{"compound": "MnCoPtAl", "space_group": "F-43m", "system": "(110) surface, 8.4 Å film", "method": "LDA", "remark": "doubtful", "spin polarization P close to the Fermi level [%]": -16.32}
{"compound": "InZnTi₄O₂", "space_group": "P6̄m2", "system": "Mn substitutional on Ti (Mn_Ti) (site 1 of 2), substitution level 1/16", "method": "HSE06", "spin polarization P close to the Fermi level [%]": -0.99, "total spin moment ms of the cell [μB]": 4.057, "max. atomic spin moment ms [μB]": 4.136}